Computed values

Compound, Symmetry, System, Theory, Ionization energy [eV]
ordered Si₀.₅Ge₀.₅(11-20) surface, R-3m, "9.9 Å film, hydrogen-capped", PBE, 4.57